First-principles data

crystal, space group, case, method, remark, highest Γ-point phonon frequency [cm^-1]
TiIr₂, Fd3̄m, -, GGA-PBEsol, without LO-TO splitting, 293
AgCuCoSn, Pmmm, +3% shear strain between [010] and [100], HSE, without LO-TO splitting, 219
TaRhCu₂Ni₂, Imm2, -, HSE, without LO-TO splitting, 415
FeNiCu₂, I4̄m2, -, GGA-PBEsol, without LO-TO splitting, 279
NaCd₄Bi₃, P4/mmm, -, MACE-MPA-0 (machine-learned potential), without LO-TO splitting, 107
Ga₂Al₄AsP₅, P3m1, -, GGA-PBEsol, without LO-TO splitting, 463
Al₂PAs, P3m1, -, MACE-MPA-0 (machine-learned potential), without LO-TO splitting, 407
BaMoV₂O₈, P3̄m1, -, GGA-PBEsol, without LO-TO splitting, 924
HfZrAl₄, F4̄3m, -, PET-OMAD-S (machine-learned potential), without LO-TO splitting, 485
BaBiSeS, R3m, -, PET-OMat-S (machine-learned potential), without LO-TO splitting, 185
C₂₀H₁₀N₄S₂, P1̄, -, rVV10, without LO-TO splitting, 3184
TiNbSb, P4/nmm, -, vdW-DF-cx, without LO-TO splitting, 276
YLuSn, P4/nmm, -, PET-OMAD-S (machine-learned potential), without LO-TO splitting, 146
Ru5InAl4, P4/mmm, -, MACE-MPA-0 (machine-learned potential), without LO-TO splitting, 307
KMg₄Bi₃, P4/mmm, -, PET-OMat-S (machine-learned potential), without LO-TO splitting, 237
RuBi2, Fm-3m, -, PET-OMat-S (machine-learned potential), without LO-TO splitting, 132
Sc₅AsO₄, Immm, -, GGA-PBEsol, without LO-TO splitting, 486
KNaAl2Ge2, P4mm, at 4 GPa, r²SCAN, without LO-TO splitting, 359
Al7NSb6, I-4m2, -, GGA-PBEsol, without LO-TO splitting, 367
Nb₇Ni, Im3̄m, -, PET-OMat-S (machine-learned potential), without LO-TO splitting, 231
Al₃In₃P₂N₃Sb, Pmm2, -, PET-OMAD-S (machine-learned potential), without LO-TO splitting, 569
Sr₂PbSb₂, Cmc2₁, -, GGA-PBEsol, without LO-TO splitting, 146